First-principles data

## CH2C/Co(0001)
rev-vdW-DF2 results
minimum adsorbate–surface C–Co distance: 1.87 Å
C-C bond length of the adsorbed species: 1.39 Å
largest C-H bond length inside the adsorbate: 1.10 Å